Relaxed structures from a DFT study of interstitial O near the interface of amorphous HfO2 on amorphous Al2O3

They can include metastable forms and reference structures, such as a clean host or a free molecule. Learned potentials proposed many of the starting structures, and made any amorphous part.

A periodic cell (Al52Hf40O159, charge +1, net moment 1 μB), relaxed in r2SCAN:
251
Lattice="11 0 0 0 11 0 0 0 23.3476" pbc="T T T"
Al 7.8 5.743 0.024
Al 3.322 7.162 0.03
O 0.766 4.531 0.162
Hf 0.076 6.565 0.245
Hf 1.208 9.508 0.346
Hf 4.705 2.284 0.435
O 9.666 3.097 0.525
O 3.769 5.453 0.533
O 2.432 0.172 0.557
O 7.147 7.274 0.637
Hf 8.183 1.836 0.8
Hf 4.531 9.988 0.995
O 10.091 8.256 1.141
Hf 8.099 8.955 1.069
O 1.767 7.609 1.17
O 4.435 7.824 1.347
O 8.614 10.985 1.484
O 7.484 4.983 1.618
O 0.983 1.935 1.7
O 6.339 9.824 1.795
Hf 5.365 5.806 1.851
O 4.422 1.145 2.019
O 5.069 3.749 1.959
O 10.204 5.664 2.041
Hf 0.072 3.778 2.15
O 0.908 9.853 2.366
O 7.087 1.764 2.64
O 3.464 9.931 2.694
Hf 2.351 0.713 2.764
O 1.663 4.393 3.031
Hf 2.906 7.992 3.078
Hf 10.676 8.315 3.141
O 8.453 9.02 3.161
O 3.916 6.272 3.334
Hf 8.443 5.263 3.352
Hf 7.397 10.88 3.353
O 9.548 3.483 3.544
O 6.59 6.452 3.515
Hf 5.286 2.616 3.657
O 1.191 7.163 3.689
O 3.476 1.817 4.145
O 9.419 6.966 4.197
O 7.081 3.968 4.352
O 8.956 0.548 4.505
O 1.256 0.845 4.458
O 4.503 4.209 4.606
Hf 2.598 5.144 4.581
Hf 7.452 7.935 4.728
O 6.339 9.743 4.705
Hf 8.376 2.505 5.046
O 3.195 8.472 4.999
O 10.769 9.149 4.968
O 6.436 1.564 5.183
Hf 10.751 0.091 5.477
O 1.882 3.508 5.565
Hf 5.719 5.546 5.608
O 7.747 6.042 5.756
O 5.746 7.576 5.868
O 1.311 6.052 6.018
Hf 4.638 9.28 6.004
O 4.163 0.259 6.1
Hf 2.61 1.626 6.088
O 10.038 5.083 6.134
Hf 10.488 7.184 6.088
O 10.282 2.083 6.191
O 8.565 8.615 6.225
O 3.809 5.808 6.474
O 1.419 0.011 6.842
O 8.084 3.163 6.912
O 4.309 2.816 6.997
Hf 0.615 4.122 7.003
Hf 5.641 1.244 7.19
O 0.877 8.213 7.295
O 9.902 10.618 7.408
O 6.254 5.032 7.529
Hf 8.4 5.1 7.489
O 7.715 0.812 7.56
Hf 2.537 6.949 7.557
Hf 7.924 9.825 7.609
O 5.872 10.102 7.689
O 1.589 2.428 7.842
O 3.675 8.684 7.825
O 9.553 6.925 7.865
Hf 9.424 1.792 8.077
Hf 0.662 9.942 8.35
O 10.047 3.809 8.42
O 1.466 5.365 8.385
Hf 4.813 4.061 8.565
O 3.875 0.788 8.695
O 5.961 2.415 8.911
O 3.969 6.015 9.278
O 10.987 0.798 9.376
O 8.444 9.255 9.4
Hf 4.294 9.899 9.393
Hf 2.193 1.654 9.622
O 8.353 5.478 9.558
O 3.154 3.556 9.691
O 2.128 10.341 9.765
Hf 9.399 7.3 9.87
O 1.945 7.409 9.864
O 0.036 8.599 9.934
O 8.87 2.176 10.006
O 5.853 8.435 9.99
Hf 2.096 5.231 10.281
O 0.767 3.737 10.519
Hf 9.569 4.045 10.522
O 5.82 10.939 10.453
Hf 5.539 1.913 10.848
O 5.571 4.047 10.788
Hf 4.693 7.058 10.868
O 10.551 6.02 10.982
O 3.642 8.795 11.126
Hf 7.255 9.617 11.08
Hf 10.149 0.876 11.293
O 3.673 1.517 11.255
Hf 1.529 8.947 11.409
O 8.403 7.878 11.517
O 1.255 1.437 11.598
O 8.198 0.301 11.745
O 3.173 6.045 11.914
O 10.172 2.717 12.149
O 8.258 4.417 12.058
Al 6.526 4.694 12.083
O 6.216 6.459 12.051
O 10.932 10.112 12.054
Al 0.881 3.174 12.21
Al 2.694 1.225 12.748
O 6.402 2.093 12.682
Al 10.741 6.284 12.749
O 1.093 7.474 12.826
O 0.685 4.808 13.04
Al 7.52 7.327 12.999
O 6.822 9.079 12.999
O 2.123 10.373 13.134
Al 8.052 1.308 13.324
O 2.299 2.982 13.292
O 9.744 0.672 13.65
O 9.086 6.334 13.566
Al 2.724 6.626 13.58
O 4.184 0.64 13.661
Al 0.29 10.637 13.807
O 6.592 4.576 13.872
Al 8.381 4.522 13.985
O 3.531 8.195 13.972
Al 5.565 1.549 14.193
O 8.594 2.777 14.273
Al 3.542 10.011 14.268
O 4.374 5.859 14.421
O 6.953 0.457 14.508
O 0.891 1.222 14.591
Al 1.533 4.111 14.612
O 6.753 7.294 14.747
Al 6.814 9.689 14.678
Al 10.203 2.095 14.814
O 1.968 5.856 15.048
Al 4.888 7.519 14.985
Al 5.369 4.599 15.119
O 10.813 3.809 15.249
O 10.856 9.619 15.19
O 5.143 9.477 15.298
O 5.186 2.804 15.389
O 8.248 9.148 15.585
O 8.454 5.196 15.783
O 3.004 10.814 15.782
O 2.33 3.176 15.939
Al 8.24 7.265 15.885
Al 2.042 1.331 15.957
O 9.658 1.186 16.243
O 10.039 7.032 16.247
Al 9.337 10.395 16.325
Al 10.297 5.142 16.423
Al 0.085 8.449 16.506
O 4.252 7.295 16.654
O 5.857 4.902 16.85
Al 2.439 6.299 16.769
Al 4.311 10.31 16.998
Al 5.515 2.391 17.163
O 1.631 7.874 17.183
O 5.268 0.718 17.293
O 7.282 2.838 17.276
Al 7.632 4.643 17.288
O 0.885 5.274 17.31
O 1 1.327 17.375
Al 8.539 1.64 17.509
O 7.361 7.158 17.464
O 10.358 9.692 17.618
O 8.009 10.965 17.558
Al 2.087 3.676 17.656
Al 5.597 7.584 17.791
O 2.417 1.675 17.861
O 9.627 4.408 17.942
O 3.245 5.12 17.879
O 5.512 9.311 17.997
O 2.941 10.118 18.23
O 4.589 3.112 18.505
Al 4.957 4.912 18.471
Al 2.13 8.663 18.699
Al 6.881 10.227 18.664
O 7.604 5.1 19.024
O 9.122 2.05 19.095
O 1.072 3.568 19.103
Al 0.059 5.09 19.112
O 5.316 6.557 19.161
Al 8.025 6.951 19.239
Al 10.748 10.421 19.209
Al 2.725 0.468 19.406
O 9.77 6.818 19.463
O 7.686 8.848 19.474
Al 8.79 3.817 19.579
O 0.673 8.981 19.645
O 0.944 0.564 19.791
O 1.137 6.268 19.945
O 3.085 7.929 19.95
O 6.719 0.402 20.067
Al 1.066 2.283 20.287
Al 4.039 3.204 20.347
O 5.393 4.462 20.336
O 2.809 1.988 20.353
Al 0.016 7.565 20.445
O 9.471 10.795 20.356
Al 8.268 1.271 20.505
O 10.165 4.29 20.597
O 3.835 10.619 20.584
O 7.813 3.016 20.842
Al 2.711 6.304 20.772
Al 5.75 6.104 21.005
O 7.302 6.974 20.969
O 3.013 4.531 21.112
Al 7.297 8.717 21.191
Al 4.03 8.865 21.171
Al 5.339 0.308 21.277
O 5.102 2.239 21.442
O 5.717 9.364 21.554
Al 6.398 3.51 21.668
O 4.352 6.985 21.73
O 0.48 2.451 21.953
Al 9.579 10.643 22.105
O 0.087 8.091 22.153
O 8.492 1.012 22.297
Al 10.366 3.9 22.37
O 6.425 5.124 22.45
O 1.961 6.354 22.42
O 8.438 9.31 22.416
O 9.457 5.574 22.764
O 3.143 8.975 22.797
Al 2.525 4.565 22.89
O 0.096 10.97 22.899
O 5.205 0.388 23.056
Al 1.353 1.565 23.31
O 6.639 2.744 23.324
O 2.832 2.806 23.253

A periodic cell (Al52Hf40O159, charge +2, net moment 2 μB), relaxed in r2SCAN:
251
Lattice="11 0 0 0 11 0 0 0 23.3476" pbc="T T T"
Al 7.803 5.713 0.014
Al 3.317 7.122 0.069
O 0.768 4.493 0.168
Hf 0.075 6.525 0.278
Hf 1.209 9.469 0.348
Hf 4.7 2.24 0.446
O 9.669 3.064 0.523
O 3.772 5.409 0.541
O 2.439 0.132 0.558
O 7.163 7.258 0.603
Hf 8.168 1.824 0.811
Hf 4.525 9.958 1.033
Hf 8.096 8.933 1.078
O 1.767 7.575 1.191
O 10.083 8.22 1.154
O 4.437 7.783 1.378
O 8.604 10.971 1.473
O 7.473 4.964 1.613
O 0.982 1.905 1.693
O 6.337 9.789 1.813
Hf 5.359 5.765 1.869
O 4.42 1.088 2.024
O 5.06 3.703 1.962
O 10.186 5.611 2.03
Hf 0.06 3.734 2.153
O 0.893 9.855 2.352
O 7.071 1.744 2.637
O 3.452 9.888 2.74
Hf 2.336 0.678 2.762
O 1.658 4.384 3.011
Hf 2.893 7.953 3.124
Hf 10.653 8.353 3.155
O 8.454 9.021 3.17
Hf 8.448 5.254 3.353
O 3.906 6.235 3.353
Hf 7.382 10.864 3.365
O 9.539 3.46 3.548
O 6.591 6.437 3.509
Hf 5.279 2.582 3.667
O 1.147 7.177 3.7
O 3.453 1.805 4.124
O 9.421 6.963 4.184
O 1.239 0.815 4.446
O 7.071 3.952 4.351
O 8.945 0.533 4.507
O 4.51 4.191 4.596
Hf 2.599 5.069 4.567
Hf 7.46 7.92 4.734
O 6.328 9.715 4.706
Hf 8.369 2.49 5.05
O 10.762 9.15 4.995
O 3.194 8.353 5.073
O 6.434 1.538 5.182
Hf 10.736 0.095 5.491
O 1.836 3.468 5.537
Hf 5.761 5.519 5.581
O 7.776 6.013 5.72
O 5.737 7.529 5.866
O 1.388 6.045 6.011
Hf 4.642 9.261 6.013
O 4.144 0.223 6.081
Hf 2.596 1.597 6.067
O 10.083 5.101 6.132
Hf 10.538 7.182 6.08
O 10.28 2.07 6.192
O 8.549 8.614 6.23
O 3.869 5.592 6.653
O 1.409 0.005 6.844
O 4.255 2.768 6.88
O 8.115 3.173 6.903
Hf 0.635 4.124 7.014
Hf 5.615 1.236 7.202
O 0.906 8.207 7.305
O 9.896 10.625 7.425
O 6.309 5.017 7.506
Hf 8.431 5.109 7.488
O 7.695 0.831 7.586
Hf 2.574 6.955 7.562
Hf 7.922 9.838 7.608
O 5.868 10.098 7.675
O 1.605 2.435 7.84
O 3.7 8.68 7.846
O 9.578 6.94 7.854
Hf 9.414 1.806 8.08
Hf 4.672 4.159 8.327
O 10.063 3.821 8.42
O 1.47 5.384 8.391
Hf 0.662 9.943 8.355
O 3.882 0.802 8.684
O 5.879 2.533 8.819
O 3.955 6.054 9.271
O 10.997 0.819 9.378
O 8.433 9.264 9.395
Hf 4.313 9.92 9.411
Hf 2.198 1.669 9.621
O 8.373 5.499 9.555
O 3.193 3.57 9.668
O 2.134 10.359 9.769
Hf 9.402 7.324 9.867
O 1.949 7.426 9.861
O 0.036 8.622 9.939
O 8.872 2.207 10.009
O 5.853 8.468 10.001
Hf 2.124 5.242 10.279
O 5.844 0.009 10.418
O 0.795 3.756 10.534
Hf 9.582 4.073 10.524
Hf 5.502 2.041 10.764
O 5.556 4.109 10.849
Hf 4.715 7.065 10.866
O 10.558 6.043 10.989
O 3.646 8.801 11.132
Hf 7.253 9.668 11.072
Hf 10.16 0.902 11.285
O 3.671 1.537 11.251
Hf 1.532 8.968 11.402
O 8.422 7.924 11.521
O 1.259 1.466 11.611
O 8.225 0.322 11.741
O 3.184 6.062 11.913
O 8.284 4.464 12.065
Al 6.55 4.742 12.092
O 6.236 6.508 12.066
O 10.936 10.137 12.057
O 10.177 2.741 12.154
Al 0.886 3.197 12.228
O 6.399 2.108 12.632
Al 2.702 1.241 12.732
Al 10.749 6.312 12.75
O 1.107 7.494 12.836
Al 7.541 7.379 12.996
O 6.824 9.125 13
O 0.686 4.83 13.067
O 2.123 10.403 13.135
Al 8.044 1.351 13.294
O 2.291 2.992 13.348
O 9.101 6.376 13.583
Al 2.732 6.654 13.565
O 4.155 0.692 13.703
O 9.731 0.697 13.666
Al 0.276 10.661 13.799
O 6.614 4.614 13.875
Al 8.398 4.561 13.979
O 3.534 8.224 13.973
Al 5.563 1.609 14.149
O 8.591 2.815 14.267
Al 3.54 10.034 14.261
O 4.387 5.91 14.427
O 6.947 0.521 14.504
O 0.871 1.25 14.601
Al 1.524 4.134 14.632
O 6.766 7.318 14.745
Al 6.822 9.758 14.667
Al 10.178 2.12 14.814
Al 4.922 7.574 14.953
Al 5.387 4.65 15.101
O 2.001 5.872 15.056
O 10.85 9.662 15.202
O 10.821 3.828 15.278
O 5.154 9.521 15.287
O 5.156 2.865 15.352
O 8.246 9.185 15.573
O 8.461 5.216 15.789
O 2.966 10.779 15.793
Al 2.085 1.345 15.87
Al 8.246 7.299 15.873
O 2.281 3.163 16.054
O 10.039 7.065 16.25
O 9.647 1.224 16.263
Al 9.333 10.425 16.316
Al 10.284 5.178 16.426
Al 0.077 8.483 16.503
O 4.273 7.383 16.635
Al 2.542 6.46 16.7
O 5.848 4.941 16.846
Al 4.319 10.307 16.997
Al 5.452 2.447 17.127
O 1.642 7.942 17.163
O 5.141 0.793 17.255
O 7.232 2.856 17.279
Al 7.62 4.657 17.277
O 0.875 5.363 17.311
O 1.032 1.045 17.356
Al 8.486 1.65 17.501
O 7.383 7.175 17.462
O 7.981 10.972 17.547
Al 2.063 3.987 17.627
O 10.341 9.713 17.626
O 2.274 1.327 17.813
Al 5.632 7.619 17.788
O 9.639 4.408 17.941
O 3.261 5.299 17.869
O 5.557 9.349 17.992
O 2.993 10.074 18.299
O 4.462 3.187 18.434
Al 4.957 4.961 18.471
Al 2.128 8.631 18.728
Al 6.941 10.193 18.703
O 1.089 3.527 19.004
O 7.61 5.095 19.016
O 9.104 2.037 19.081
Al 0.022 5.102 19.119
O 5.351 6.593 19.16
Al 8.04 6.93 19.242
Al 10.713 10.385 19.239
Al 2.706 0.345 19.547
O 9.789 6.768 19.476
O 7.739 8.82 19.495
Al 8.784 3.799 19.57
O 0.659 8.952 19.654
O 0.915 0.541 19.807
O 1.14 6.231 19.965
O 3.075 7.9 19.984
O 6.718 0.381 20.073
O 2.808 1.961 20.254
Al 1.062 2.287 20.261
Al 4.032 3.187 20.309
O 5.383 4.452 20.298
O 9.45 10.788 20.373
Al 8.261 1.266 20.511
Al 0.025 7.53 20.477
O 10.196 4.224 20.575
O 3.809 10.569 20.699
O 7.802 3.009 20.831
Al 2.712 6.272 20.799
Al 5.767 6.084 21.005
O 7.327 6.942 20.973
O 2.998 4.487 21.102
Al 7.326 8.679 21.214
Al 4.047 8.801 21.218
Al 5.353 0.265 21.302
O 5.087 2.209 21.411
O 5.739 9.325 21.533
Al 6.382 3.479 21.663
O 4.361 6.943 21.741
O 0.503 2.429 21.937
Al 9.571 10.648 22.129
O 0.104 8.06 22.175
O 8.486 1.016 22.3
Al 10.376 3.869 22.373
O 6.429 5.092 22.43
O 1.967 6.315 22.439
O 8.453 9.3 22.428
O 9.466 5.536 22.748
O 3.156 8.926 22.832
Al 2.525 4.523 22.898
O 0.11 10.951 22.892
O 5.224 0.347 23.073
O 2.835 2.76 23.241
Al 1.35 1.524 23.307
O 6.62 2.715 23.312

A periodic cell (Al52Hf40O159, charge +1, net moment 1 μB), relaxed in r2SCAN:
251
Lattice="11 0 0 0 11 0 0 0 23.3476" pbc="T T T"
Al 3.33 7.157 0.042
O 0.776 4.528 0.162
Hf 0.074 6.561 0.234
Hf 1.22 9.501 0.349
Hf 4.727 2.293 0.451
O 9.688 3.087 0.517
O 3.778 5.452 0.546
O 2.45 0.164 0.557
O 7.152 7.281 0.585
Hf 8.203 1.831 0.801
Hf 4.539 9.988 0.996
O 10.097 8.246 1.142
Hf 8.105 8.95 1.075
O 1.769 7.602 1.175
O 4.445 7.821 1.356
O 8.623 10.98 1.487
O 7.484 5 1.576
O 1.003 1.933 1.695
O 6.346 9.818 1.799
Hf 5.371 5.812 1.862
O 4.431 1.152 2.028
O 5.088 3.753 1.965
O 10.206 5.657 2.022
Hf 0.085 3.773 2.143
O 0.92 9.845 2.368
O 7.093 1.764 2.637
O 3.477 9.933 2.695
Hf 2.361 0.713 2.769
O 1.671 4.397 3.029
Hf 2.911 7.996 3.085
Hf 10.684 8.309 3.143
O 8.46 9.018 3.164
Hf 8.449 5.267 3.313
O 3.926 6.279 3.35
Hf 7.405 10.881 3.355
O 9.553 3.485 3.529
O 6.611 6.46 3.499
Hf 5.292 2.617 3.667
O 1.199 7.157 3.694
O 3.479 1.821 4.15
O 9.422 6.957 4.192
O 7.094 3.98 4.34
O 8.96 0.555 4.507
O 1.258 0.846 4.457
O 4.509 4.213 4.609
Hf 2.598 5.147 4.586
Hf 7.459 7.935 4.732
O 6.35 9.751 4.714
Hf 8.384 2.517 5.043
O 3.193 8.487 5.002
O 10.773 9.15 4.967
O 6.44 1.579 5.187
Hf 10.755 0.093 5.48
O 1.88 3.512 5.566
Hf 5.721 5.55 5.617
O 7.742 6.059 5.773
O 5.737 7.578 5.851
O 1.317 6.057 6.025
Hf 4.638 9.288 6.011
O 4.163 0.266 6.107
Hf 2.61 1.633 6.096
O 10.04 5.091 6.139
Hf 10.489 7.188 6.094
O 10.285 2.088 6.188
O 8.572 8.62 6.225
O 3.813 5.802 6.492
O 1.418 0.016 6.846
O 8.089 3.172 6.908
O 4.302 2.819 6.995
Hf 0.617 4.128 7.008
Hf 5.641 1.252 7.196
O 0.878 8.218 7.301
O 9.904 10.624 7.411
O 6.255 5.036 7.534
Hf 8.402 5.107 7.493
O 7.715 0.82 7.564
Hf 2.538 6.954 7.57
Hf 7.925 9.832 7.607
O 5.873 10.11 7.692
O 1.587 2.434 7.846
O 3.675 8.691 7.829
O 9.556 6.932 7.87
Hf 9.426 1.798 8.076
O 10.048 3.815 8.422
O 1.46 5.371 8.394
Hf 0.663 9.947 8.358
Hf 4.8 4.077 8.56
O 3.874 0.803 8.712
O 5.957 2.432 8.905
O 3.957 6.028 9.283
O 10.987 0.806 9.38
O 8.436 9.259 9.399
Hf 4.284 9.909 9.403
Hf 2.179 1.667 9.637
O 8.353 5.486 9.559
O 3.151 3.563 9.694
O 2.123 10.35 9.773
Hf 9.397 7.305 9.877
O 1.939 7.416 9.874
O 0.032 8.607 9.941
O 8.87 2.181 10.002
O 5.839 8.448 9.996
Hf 2.087 5.238 10.293
O 0.772 3.731 10.53
Hf 9.568 4.049 10.524
O 5.808 10.951 10.461
Hf 5.513 1.927 10.836
O 5.557 4.065 10.774
Hf 4.679 7.07 10.877
O 10.556 6.02 10.985
O 3.631 8.807 11.139
Hf 7.247 9.627 11.079
Hf 10.139 0.886 11.296
O 3.653 1.529 11.271
Hf 1.518 8.95 11.427
O 8.4 7.889 11.521
O 1.24 1.443 11.616
O 8.185 0.315 11.74
O 3.165 6.047 11.926
O 8.245 4.414 12.043
O 6.211 6.472 12.042
O 10.159 2.728 12.148
Al 6.519 4.706 12.065
O 10.915 10.117 12.059
Al 0.872 3.182 12.232
O 6.38 2.113 12.666
Al 2.676 1.226 12.764
Al 10.741 6.276 12.758
O 1.085 7.473 12.839
Al 7.513 7.335 13.001
O 6.815 9.092 12.998
O 0.676 4.801 13.06
O 2.103 10.378 13.14
Al 8.037 1.337 13.312
O 2.283 2.975 13.329
O 9.726 0.695 13.643
O 9.076 6.321 13.552
Al 2.726 6.614 13.605
O 4.159 0.649 13.682
Al 0.261 10.649 13.809
O 6.585 4.604 13.854
Al 8.368 4.543 13.978
O 3.516 8.198 13.985
Al 5.543 1.57 14.178
O 8.579 2.801 14.27
Al 3.523 10.008 14.275
O 4.363 5.886 14.432
O 6.937 0.492 14.497
O 0.863 1.226 14.605
Al 1.53 4.074 14.669
O 6.747 7.297 14.744
Al 6.795 9.729 14.665
Al 10.18 2.111 14.823
Al 4.883 7.547 15.008
Al 5.376 4.639 15.108
O 1.954 5.822 15.06
O 10.814 9.648 15.195
O 10.81 3.807 15.278
O 5.137 9.508 15.288
O 5.181 2.849 15.352
O 8.206 9.185 15.593
O 8.421 5.196 15.79
O 2.963 10.766 15.792
Al 8.204 7.308 15.895
Al 2.001 1.272 15.974
O 2.346 3.119 16.006
O 9.62 1.204 16.244
O 9.984 7.077 16.203
Al 9.31 10.414 16.33
Al 10.243 5.164 16.42
Al 0.05 8.469 16.502
O 4.319 7.356 16.678
Al 2.259 6.27 16.791
O 5.838 4.881 16.87
Al 4.305 10.317 17
Al 5.476 2.439 17.114
O 1.627 7.929 17.139
O 5.183 0.785 17.241
O 7.232 2.841 17.336
Al 7.63 4.644 17.317
O 0.736 5.462 17.34
O 0.98 1.176 17.405
Al 8.519 1.658 17.523
O 7.362 7.179 17.485
O 10.319 9.696 17.625
O 7.989 10.986 17.575
Al 2.486 3.456 17.772
Al 5.622 7.648 17.814
O 2.392 1.522 17.876
O 9.596 4.354 17.918
O 3.189 5.201 17.865
O 5.546 9.376 18.018
O 2.981 10.085 18.267
O 4.337 3.159 18.382
Al 4.891 4.992 18.436
Al 2.141 8.643 18.687
Al 6.928 10.222 18.714
O 1.198 3.556 19.015
Al 0.15 5.056 19.044
O 9.142 2.041 19.1
O 7.633 5.119 19.051
O 5.323 6.591 19.169
Al 10.762 10.428 19.198
Al 8.04 6.952 19.257
Al 2.721 0.42 19.451
O 9.768 6.832 19.48
O 7.693 8.837 19.514
Al 8.835 3.825 19.569
O 0.682 8.977 19.625
O 0.947 0.557 19.842
O 1.15 6.257 19.955
O 3.083 7.927 19.965
O 6.734 0.414 20.089
O 5.385 4.426 20.226
O 2.818 1.982 20.341
Al 1.065 2.303 20.261
Al 4.02 3.214 20.389
Al 0.027 7.561 20.434
O 9.48 10.786 20.353
Al 8.299 1.272 20.512
O 10.264 4.235 20.549
O 3.842 10.612 20.627
Al 2.713 6.312 20.789
O 7.864 3.03 20.85
Al 5.749 6.081 20.965
O 7.305 6.955 20.994
O 3.03 4.537 21.135
Al 7.304 8.693 21.23
Al 4.041 8.851 21.182
Al 5.356 0.294 21.295
O 5.116 2.242 21.428
Al 6.425 3.48 21.649
O 5.727 9.359 21.575
O 4.363 6.968 21.728
O 0.514 2.449 21.948
O 0.1 8.091 22.148
Al 9.6 10.633 22.101
O 8.518 1.009 22.3
Al 10.391 3.887 22.355
O 6.405 5.092 22.396
O 1.97 6.352 22.433
O 8.455 9.31 22.427
O 9.463 5.55 22.726
O 3.156 8.963 22.807
Al 2.533 4.565 22.911
O 0.111 10.966 22.905
O 5.224 0.398 23.068
Al 1.372 1.555 23.304
O 6.66 2.734 23.313
O 2.857 2.804 23.254
Al 7.788 5.745 23.309
